Computed values

crystal & symmetry & method & remark & result \\
\hline
Bi4SeS3Te2 & Pm & r2SCAN meta-GGA & doubtful: it includes the strain energy of another functional's geometry & enthalpy of formation -0.31 eV atom⁻¹ \\
SbAsP$_2$ & #8 & HSE06+D3(BJ) & doubtful: it relaxed to a cell whose proportions differ from the given one's by over 8% & DOS within ~0.4 eV of E$_F$ 0.134 states/eV per atom; E$_{mix}$ (ref. AsP and SbP, both P$\bar{3}$m1) 7.741 meV/atom \\
FeTaTe3 & P21/m & rev-vdW-DF2 & - & net spin moment 0.38 μ_B/atom \\
Ta$_2$W$_3$C$_5$ & #38 & MACE-MPA-0 (machine-learned potential) & without LO-TO splitting & highest-frequency Γ mode without LO–TO splitting 620 cm⁻¹ \\